* clean TiN(100), reaction MoO2Cl2 → MoO2Cl* + Cl* at a full inhibitor layer of thiophene (bound by thiophene → C4H3S* + ½ H2; 3.9 per nm²), 1.78 nm² periodic slab model: r²SCAN+rVV10 (remark: an unconfirmed saddle; other bonds change too) reacting Mo-Cl distance at the transition state 3.28 Å, reacting Mo-Ti distance at the transition state 3.60 Å, reacting Cl-Ti distance at the transition state 2.30 Å
* bare Cu(111) surface, reaction MoCl5 → MoCl4* + Cl* at a full inhibitor layer of butanethiol (bound by BuSH → C4H9S* + ½ H2; 6.1 per nm²), less one molecule per cell,, 1.48 nm² periodic slab model: r²SCAN+rVV10 (remark: includes a rearrangement of the surface; the inhibitors move aside, over an unknown barrier) reacting Mo-Cl distance at the transition state 3.30 Å, reacting Cl-Cu distance at the transition state 3.37 Å
* bare W(110) surface, reaction MoCl5 → MoCl4* + Cl* at a full inhibitor layer of benzotriazole (bound by benzotriazole → C6H5N3*; 2.0 per nm²), less one molecule per cell,, 1.48 nm² periodic slab model: r²SCAN+rVV10 reacting Mo-Cl distance at the transition state 3.07 Å, reacting Mo-W distance at the transition state 3.00 Å, reacting Cl-W distance at the transition state 2.72 Å
* bare Mo(110) surface, reaction MoO2Cl2 → MoO2Cl* + Cl* at a full inhibitor layer of methoxytrimethylsilane (bound by SiMe3(OMe) → SiC4H11O* + ½ H2; 2.6 per nm²), 1.54 nm² periodic slab model: r²SCAN+rVV10 (remark: an unconfirmed saddle) reacting Mo-Cl distance at the transition state (shorter of two) 2.52 Å, reacting Mo-Cl distance at the transition state (longer of two) 2.80 Å, reacting Mo-Mo distance at the transition state 2.61 Å